Calculated properties

## shorted capacitor of wurtzite Al0.67Sc0.33N (0001) on Ti-ended TiN(111) and under Ru(0001), 8 cation planes thick, ordered alloy with zigzag chains of the rarer cation, rock-salt TiN and hcp Ru strained to fit the film, abrupt single-domain model, polarized away from the top interface
LDA on r2SCAN+rVV10 geometries results
remark: the same calculation in HSE06 missed its lab check; the bottom electrode is strained by up to 5.6%
electron barrier Φe at the interface with negative bound polarization charge: 1.28 eV
electron injection barrier at the electrode to which the polarization points: 1.37 eV
hole Schottky barrier height with polarization pointing away from the interface: 1.52 eV
φBp at the interface where P points from the film into the electrode: 1.42 eV

## SrRuO3/t-PbTiO3 (P4mm)/SrRuO3 (001) junction with SrO-terminated electrodes at zero bias (short circuit), ferroelectric thickness 17 cation layers, TiO2 terminal planes, -2% strain along both in-plane axes, cubic perovskite SrRuO3 contacts strained to match the film, ideally abrupt interfaces, one domain
RPBE on r2SCAN+rVV10 geometries results
remark: the same calculation in HSE06 missed its lab check; sensitive to spin; carriers spilled into the film in r2SCAN+rVV10, so barriers and fields reflect a pinned band edge, not the interface
electron barrier Φe at the interface with negative bound polarization charge: 1.53 eV
electron injection barrier at the electrode to which the polarization points: -0.47 eV
hole Schottky barrier height with polarization pointing away from the interface: 0.17 eV
φBp at the interface where P points from the film into the electrode: 2.17 eV